Simulation summary

With DFT (PBEsol), we obtain for FeCoNi6 (space group R-3m) a magnetization M of 1.00 Bohr magnetons per atom.
With DFT (PBEsol), we obtain for PdNi7Si8 (space group Cm) ((001)-plane biaxial strain: -3%) a volume per atom of 11.9 Å³/atom.
Calculations on ErZnPb (space group F-43m) ((001)-plane biaxial strain: +3%) with LAK (remark: not the ground state) yield a magnetization M of 0.90 Bohr magnetons per atom.
Calculations on Ga3AlP2As2 (space group P3m1) with DFT (PBEsol) yield a unit cell dimension a of 3.918 Å, a cell parameter along the c axis of 12.90 Å, a mass per unit volume of 4.337 g/cm^3 and an average nearest-neighbor distance of 2.392 Å.
With HSEsol, we obtain for CuLi2Sb (space group Fm-3m) (constrained to the NaLi2Sb lattice) a maximum spin magnetic moment on a single atom of 0.000 μB.
Calculations on ScBN2 (space group P-6m2) with rVV10 (remark: doubtful: the cell is unstable against strain in DFT) yield a c11 of -1515 GPa, a c12 of 2009 GPa, a c13 of 44.57 GPa, a c33 of 111.1 GPa and a c44 of 52.63 GPa.
Calculations on Ag4ClI3 (space group P3m1) (uniaxially strained by +2% along [11-20]) with DFT (LDA) yield a CBM effective mass of 0.20 m_0.
With PET-MAD-S 1.6 (machine-learned potential), we obtain for In3P2As (space group Pmn2_1) a G_Hill of 28.03 GPa, an E_Hill of 73.02 GPa, a frequency of the highest optical mode at Γ in the computed cell of 331.6 cm⁻¹, an E − E(Pmm2 ordering) of 0.334 meV per atom, a Poisson's ratio (Voigt–Reuss–Hill average) of 0.302 and a HV (empirical estimate) of 4.233 GPa.